Simulation summary

| formula | space group | case | theory | isotropic ¹¹B hyperfine coupling constant [MHz] | b(¹¹B) (A∥ = a + 2b) [MHz] | boron-11 quadrupole coupling constant (QCC) [MHz] | Voronoi spin population of the atom [electrons] |
|---|---|---|---|---|---|---|---|
| BN | F-43m | C on B's site next to interstitial H, charge +1, spin 1/2, about C3v symmetry, nucleus: B with 4 N at 1.54 to 1.62 Å, 2.58 Å from the atom with the most spin, mean of 6 alike | DD-PBE0 on HSE06 geometries | 3.51 | 1.16 | 0.79 | 0.006 |